DFT (r2SCAN) predicts that a neutral N interstitial in ZrPtNi4 (space group F-43m) (24-atom cell) has a near-Fermi-level density of states (DOS, window half-width ≈ 0.4 eV) of 0.879 states/eV per atom.

HSEsol gives a neutral In antisite on the Rh site in RhIn4 (space group P2/m, monoclinic) (30-site supercell) a near-Fermi-level density of states (DOS, window half-width ≈ 0.4 eV) of 0.410 states/eV per atom.

HISS predicts that Sc6GeTe5 (space group C2/m, monoclinic) has a near-Fermi-level density of states (DOS, window half-width ≈ 0.4 eV) of 0.422 states/eV per atom.

TASK gives a neutral vacant Al site in TaIrCoAl (space group P4mm, tetragonal) (32-site supercell) a near-Fermi-level density of states (DOS, window half-width ≈ 0.4 eV) of 0.633 states/eV per atom.

hybrid DFT (HSE06) gives a Pt substitutional on Sn in cubic Nb3Sn (on 1 of 8 sublattice sites) a near-Fermi-level density of states (DOS, window half-width ≈ 0.4 eV) of 0.864 states/eV per atom.

r2SCAN+SOC predicts that an In substitutional on Mg in MgZrPtPd (space group F-43m, cubic) (on 1 of 8 sublattice sites) has a near-Fermi-level density of states (DOS, window half-width ≈ 0.4 eV) of 0.555 states/eV per atom.

DFT (PBEsol) predicts that a Zn substitutional on Ni in LaNiP (space group P63/mmc, hexagonal) (on 1 of 12 sublattice sites) has a near-Fermi-level density of states (DOS, window half-width ≈ 0.4 eV) of 0.605 states/eV per atom.

DFT (PBEsol) gives Fe2Co4Si3Ge (space group Pmm2, orthorhombic) a near-Fermi-level density of states (DOS, window half-width ≈ 0.4 eV) of 0.802 states/eV per atom, a degree of spin polarisation around EF of -30.36 %, a largest local magnetic moment (spin contribution) of 2.034 μB and an alloy formation enthalpy from the Pmma parent compounds FeCo2Ge2 and FeCo2Si2 of 8.749 meV/atom.

DFT (r2SCAN) gives FeRhCo2 (space group I-4m2, tetragonal) a near-Fermi-level density of states (DOS, window half-width ≈ 0.4 eV) of 0.766 states/eV per atom, a degree of spin polarisation around EF of -59.48 % and a largest local magnetic moment (spin contribution) of 3.088 μB.

rev-vdW-DF2 predicts that a P substitutional on C (site 1 of 5) in WSi4C5 (space group R3m, rhombohedral) (6.67% P substitution) has a near-Fermi-level density of states (DOS, window half-width ≈ 0.4 eV) of 0.228 states/eV per atom.

DFT (PBEsol) gives a neutral Ni vacancy in CaLaPt2Ni6B2 (space group P6/mmm) (36-atom cell) a near-Fermi-level density of states (DOS, window half-width ≈ 0.4 eV) of 0.438 states/eV per atom.

DFT (PBEsol) gives MoRu3Ni4 (space group Cm, monoclinic) a near-Fermi-level density of states (DOS, window half-width ≈ 0.4 eV) of 1.268 states/eV per atom.

hybrid DFT (HSE06) gives a neutral vacant Hf site in HfTaV2Ge2 (space group P4mm, tetragonal) (24-site supercell) a near-Fermi-level density of states (DOS, window half-width ≈ 0.4 eV) of 0.396 states/eV per atom.

DFT (PBEsol) predicts that a neutral interstitial Ar atom in LaPt2Zn4 (space group P42/mnm, tetragonal) (28-site supercell) has a near-Fermi-level density of states (DOS, window half-width ≈ 0.4 eV) of 0.349 states/eV per atom.

BLYP gives Pd8Si2P (space group C2/m, monoclinic) a near-Fermi-level density of states (DOS, window half-width ≈ 0.4 eV) of 0.331 states/eV per atom.

rev-vdW-DF2 predicts that an As substitutional on Se (site 1 of 7) in Pt4Se7Te (space group P3m1, trigonal) (on 1 of 21 sublattice sites) has a near-Fermi-level density of states (DOS, window half-width ≈ 0.4 eV) of 0.310 states/eV per atom.

LDA (VWN) gives a Cd substitutional on Al in NbNi2Al (space group P63/mmc, hexagonal) (on 1 of 8 sublattice sites) (remark: doubtful: the average over energy may be far from the value at the Fermi level itself, and can even change the other way) a near-Fermi-level density of states (DOS, window half-width ≈ 0.4 eV) of 0.614 states/eV per atom.

DFT (PBEsol) predicts that a neutral Y interstitial in Y3Pd2 (space group P4/mbm, tetragonal) (30-site supercell) (remark: doubtful: a label or description may not fit the structure that was computed) has a near-Fermi-level density of states (DOS, window half-width ≈ 0.4 eV) of 0.945 states/eV per atom.

DFT-LDA gives a Pb substitutional on Ge in Cu2GeS3 (space group Imm2, orthorhombic) (on 1 of 5 sublattice sites) a near-Fermi-level density of states (DOS, window half-width ≈ 0.4 eV) of 0.260 states/eV per atom.

OFR2 gives Sc4AuGa3 (space group P4/mmm, tetragonal) a near-Fermi-level density of states (DOS, window half-width ≈ 0.4 eV) of 0.650 states/eV per atom.

rev-vdW-DF2 gives Ba2Au4Sn3Sb (space group C222, orthorhombic) a near-Fermi-level density of states (DOS, window half-width ≈ 0.4 eV) of 0.435 states/eV per atom.

hybrid DFT (HSE06) predicts that Ti3Si2 (space group P4/mbm, tetragonal) has a near-Fermi-level density of states (DOS, window half-width ≈ 0.4 eV) of 0.544 states/eV per atom.

hybrid DFT (HSE06) gives a S substitutional on N (site 4 of 4) in In5N4P (space group Cm, monoclinic) (on 1 of 12 sublattice sites) a near-Fermi-level density of states (DOS, window half-width ≈ 0.4 eV) of 0.063 states/eV per atom.

DFT (PBEsol) predicts that a neutral vacant Pt site in cubic Laves phase YbPt2 (24-site supercell) (remark: doubtful) has a near-Fermi-level density of states (DOS, window half-width ≈ 0.4 eV) of 0.581 states/eV per atom.

DFT (PBEsol) predicts that a Pb substitutional on Cu in Ba2AuCuAs2 (space group P-6m2, hexagonal) (on 1 of 4 sublattice sites) has a near-Fermi-level density of states (DOS, window half-width ≈ 0.4 eV) of 0.282 states/eV per atom.

DFT (r2SCAN) predicts that Zr2Cu2P3 (space group P-1, triclinic) has a near-Fermi-level density of states (DOS, window half-width ≈ 0.4 eV) of 0.342 states/eV per atom.

r2SCAN+SOC gives SnSi5C3Ge3 (space group Pmm2) a near-Fermi-level density of states (DOS, window half-width ≈ 0.4 eV) of 0.076 states/eV per atom.

DFT (r2SCAN) predicts that Sn4GeSi9 (space group Cm, monoclinic) has a near-Fermi-level density of states (DOS, window half-width ≈ 0.4 eV) of 0.156 states/eV per atom.

DFT (PBEsol) gives W3Mo5 (space group Pmm2, orthorhombic) a near-Fermi-level density of states (DOS, window half-width ≈ 0.4 eV) of 0.586 states/eV per atom.

rMS-RPBEl predicts that a neutral H interstitial in Sc3Si5 (space group P31m) (24-atom cell) has a near-Fermi-level density of states (DOS, window half-width ≈ 0.4 eV) of 0.265 states/eV per atom.

DFT (r2SCAN) gives a Sr substitutional on U in U2PtC2 (space group I4/mmm, tetragonal) (on 1 of 10 sublattice sites) a near-Fermi-level density of states (DOS, window half-width ≈ 0.4 eV) of 0.957 states/eV per atom, a degree of spin polarisation around EF of 62.01 %, a net spin magnetic moment per cell of 12.81 μB and a largest local magnetic moment (spin contribution) of 1.540 μB.

hybrid DFT (HSE06) gives a Ni substitutional on Ta in Ta3Sn (space group Pm-3n, cubic) (on 1 of 24 sublattice sites) a near-Fermi-level density of states (DOS, window half-width ≈ 0.4 eV) of 0.633 states/eV per atom.